Simulation summary

Q: What does LDA on r2SCAN+rVV10 geometries give for a free-standing (101) film of 6 cation layers cut from tetragonal (P42/nmc) ZrO2 (indexed on a 3.6 × 3.6 × 5.2 Å cell, 1×2 cell, bare, doped with 2 Al for Zr and 1 O vacancy per 91 Å² cell, dopants in the outermost cation layer) (remark: the same calculation in r2SCAN+rVV10 missed its lab check)?
A: The segregation energy from the film's middle (negative if favorable) is -0.231 eV per Al.